Computed values

| compound | space group | method | remark | formation energy per atom [eV atom⁻¹] | experimental value |
|---|---|---|---|---|---|
| orthorhombic Gd3Pd2SiAs2 | Cmcm, no. 63 | PBE+U | - | -0.99 | - |
| monoclinic PdAs6H12O4 | C2/m, no. 12 | revTPSS | doubtful: it includes the strain energy of another functional's geometry | -0.14 | - |
| hexagonal ZrMoS4 (zirconium molybdenum sulfide) | P-6m2, no. 187 | BLYP | doubtful: it includes the strain energy of another functional's geometry | -0.96 | - |
| rock-salt TiC | Fm-3m | RPBE | - | -0.90 | formation enthalpy = -183.4 kJ/mol, or -0.9504 eV/atom (298 K) |
| orthorhombic Cr2PBr2I | Pmm2, no. 25 | r2SCAN+rVV10 | doubtful: it includes the strain energy of another functional's geometry | -0.67 | - |
| orthorhombic intermetallic AuAg2CuIn12 | Pmm2, no. 25 | PBEsol | - | 0.00 | - |
| orthorhombic SrSnO3 | Pnma, no. 62 | r2SCAN+D3(BJ) | doubtful: it includes the strain energy of another functional's geometry | -2.58 | - |
| YSc4AlN6 | Cm | AM05 | doubtful: it includes the strain energy of another functional's geometry | -1.96 | - |
| trigonal intermetallic Be8NbCr3 | P3m1, no. 156 | PBE | - | -0.19 | - |
| cubic ordered Mg0.75Zn0.25Se | Pm-3m, no. 221 | PBE | - | -1.02 | - |
| tetragonal SbO2 | I41/amd, no. 141 | SevenNet-l3i5 (machine-learned potential) | - | -1.19 | Sb2O4 (phase not stated): formation enthalpy = -907.5 kJ/mol (298 K) |
| rhombohedral Ga4Al3Sb3As4 | R3m, no. 160 | PBE | - | -0.27 | - |
| orthorhombic Sr2ZnP2 (strontium zinc phosphide) | Ibam, no. 72 | PET-OMat-S (machine-learned potential) | - | -0.94 | - |
| trigonal CuInSe2 (copper indium selenide) | P3m1, no. 156 | PBE | - | -0.39 | CuInSe2 (I-42d): formation enthalpy = -200 kJ/mol, or -0.52 eV/atom |
| NbW3Si8 | Cmmm | r2SCAN | doubtful: it includes the strain energy of another functional's geometry | -0.33 | - |
| Sc4InBN6 | Cm | PET-OMAD-S (machine-learned potential) | - | -1.23 | - |
| orthorhombic MgCdZn2O4 (magnesium cadmium zinc oxide) | Amm2, no. 38 | PBEsol+D3 | - | -1.77 | - |
| tetragonal CdSnO2 (cadmium tin oxide) | P4mm, no. 99 | LDA | doubtful: it includes the strain energy of another functional's geometry | -1.17 | - |
| NiSbTe4 | P2/m | LDA | - | -0.05 | - |
| rhombohedral Pb6SnS7 (lead tin sulfide) | R-3, no. 148 | SCAN | doubtful: it includes the strain energy of another functional's geometry | -0.59 | - |
| Pb3ZrSn2O9 | Amm2 | SevenNet-l3i5 (machine-learned potential) | - | -1.73 | - |
| ScGa3Al2P6 | P3m1 | PET-MAD-S 1.6+D3(BJ) (machine-learned potential) | - | -0.65 | - |
| TlBGaAl2As5 | R3m | PBEsol | - | -0.03 | - |
| Pt4P7Sb | R3 | LDA | doubtful: it includes the strain energy of another functional's geometry | -0.66 | - |
| trigonal Ta2WNbSe8 (tantalum tungsten niobium selenide) | P3m1, no. 156 | r2SCAN | doubtful: it includes the strain energy of another functional's geometry | -0.83 | - |
| trigonal PbZn3S4 (lead zinc sulfide) | P3m1, no. 156 | r2SCAN | - | -0.81 | - |
| trigonal ordered HgSe0.5Te0.5 | P3m1, no. 156 | PBEsol | - | -0.15 | - |
| tetragonal AlBP2 | P-4m2, no. 115 | LDA | - | -0.29 | - |
| Ag3Bi2ScSe6 | P-3m1 | PBE | - | -0.51 | - |
| La2ScNb | Pmm2 | vdW-DF-cx | - | 0.40 | - |
| orthorhombic V4CN3 | Pmmm, no. 47 | LDA | doubtful: it includes the strain energy of another functional's geometry | -1.24 | - |
| orthorhombic LiCuB2C2 | Imm2, no. 44 | PBE | doubtful: it includes the strain energy of another functional's geometry | -0.09 | - |